crystal  space group  theory  remark  result
InMoO4  Cmmm, orthorhombic  r2SCAN meta-GGA  -  calculated band gap 0.67 eV
Na4Sr2MgSi2N6  C2/m, monoclinic  r2SCAN meta-GGA  -  compression modulus 84 GPa
infinite-layer SrFeO2  P4/mmm  Boltzmann equation in r2SCAN+U  -  coherence fraction κC/κL at room temperature (r2SCAN+U, BTE) 3.65 %; mean relative phonon linewidth at room temperature (BTE, r2SCAN+U) 2.98 %
MoZn2Ga  P4/mmm, tetragonal  r2SCAN meta-GGA  -  formation energy from the elements -0.05 eV atom⁻¹
NiCrO4·H2O  C2/c  Boltzmann equation in r2SCAN+U  without scattering by spins  r2SCAN+U Boltzmann-transport phonon thermal conductivity anisotropy factor (highest/lowest direction) at room temperature 1.43; κ_lat along the lowest-conductivity axis (T = 300 K, BTE, r²SCAN+U) 2.95 W m-1 K-1; r2SCAN+U direction-averaged lattice thermal conductivity κL at room temperature 3.74 W m-1 K-1
La2PbO  R-3m, rhombohedral  HSE06 hybrid DFT  -  magnetic moment per atom 0.00 μB/atom
NdBi3O4Cl4  Pmm2, orthorhombic  HSE06 hybrid DFT  4f levels left out  calculated direct gap Eg^dir 3.68 eV
Al4CO4  Cmc21, orthorhombic  r2SCAN meta-GGA  -  BTE-calculated LTC along the a axis at room temperature using r2SCAN 59.76 W m-1 K-1; lattice contribution to the thermal conductivity along b at room temperature (Boltzmann transport, r2SCAN meta-GGA) 37.05 W m-1 K-1; lattice thermal conductivity along the c axis at room temperature (BTE, r2SCAN) 46.25 W m-1 K-1; phonon mean free path at 50% cumulative lattice thermal conductivity at room temperature (BTE, r2SCAN) 199.1 nm; average lattice thermal conductivity κL at room temperature without isotope scattering (Boltzmann transport equation, r2SCAN) 47.77 W m-1 K-1; 4ph scattering rate Γ_4ph normalised by the total rate for heat-carrying modes at room temperature (BTE with r2SCAN force constants) 3.3 %